Computed values

With r2SCAN+D3(BJ), we obtain for C5H13N3O3 [#2] (+2% biaxial strain in the (001) plane, other dimensions held) a computed energy band gap of 4.17 eV. With r²SCAN, we obtain for Au3Cu3Ga2 [#47] a Debye temperature from elastic wave velocities of 170.5 K. Calculations on AuBiO2 [#12] with GGA-PBEsol (remark: doubtful) yield a formation energy of -0.76 eV/atom. With r²SCAN, we obtain for Sr2CaAl7 [#115] a lowest zone-center optical phonon frequency (negative if imaginary) of 59.52 cm^-1. With DSH, we obtain for K4Cu2PSb [#38] a computed direct band gap of 2.400 eV. Calculations on Cd4Mg3S2Se5 [R3m] with HSE yield a computed direct band gap of 1.266 eV. Calculations on SiHBr3 [#173] with PET-OMAD-S+D3(BJ) (machine-learned potential) (remark: doubtful: it relaxed to a cell whose proportions differ from the given one's by over 8%) yield a mean atomic volume of 26.6 A^3/atom. With HSE, we obtain for Be3Zn3SeTe5 [#156] a computed energy band gap of 1.92 eV. With TASK, we obtain for cinnabar-type mercury selenide (+2.4% shear strain between [11-20] and [1-100]) a computed energy band gap of 1.41 eV. Experiment gives unstrained HgSe (F-43m) a band gap of 0.0 eV (zero-gap material). With DFT-LDA, we obtain for As4Te3 [R-3m] (-0.8% biaxial strain in the (0001) plane) (remark: doubtful) an average DOS within approximately ±0.2 eV of the Fermi level of 0.088 states/eV per atom. Calculations on Au8AgSn2 [#12] (-0.5% uniaxial strain along [100]) with r²SCAN yield an average DOS within approximately ±0.4 eV of the Fermi level of 0.277 states/eV per atom. With DFT-LDA, we obtain for Ag4SiGeS6 [#8] (at 6 GPa) an electron effective mass of 0.25 mₑ. With SevenNet-0 (machine-learned potential), we obtain for BaNi2Sb2 [I4/mmm] a lowest zone-center optical phonon frequency (negative if imaginary) of -49.68 cm^-1. With r2SCANh, we obtain for In2Ga2PSb3 [P3m1] (-1.6% biaxial strain in the (0001) plane) (remark: doubtful) a computed energy band gap of 0.16 eV. Calculations on Ca4Sn2S3O5 [#6] (+1% biaxial strain in the (001) plane) with HSE yield an a of 6.723 Å, a b-axis lattice constant of 3.502 Å, a cell length c of 10.85 Å, a density of 3.853 g/cc, a ⟨dNN⟩ of 2.267 Å and a minimum distance from Ca to its nearest neighbors of 2.258 Å. Calculations on Cu2HfSSe2 [#12] with HSE yield a computed direct band gap of 1.705 eV.